{"formula": "Ni5 P1 Ti1", "sg": "P4/mmm", "xc": "r2SCAN", "remark": "without LO-TO splitting", "maximum zone-center phonon frequency (no LO-TO splitting) [1/cm]": 387}
{"formula": "Ca1 La1 Li1 S3", "sg": "C2/m", "xc": "r2SCAN", "remark": "without LO-TO splitting", "maximum zone-center phonon frequency (no LO-TO splitting) [1/cm]": 393}